HSE06 predicts that monoclinic Lu₂Sn₂O₇ [#12] has a calculated bandgap of 4.38 eV.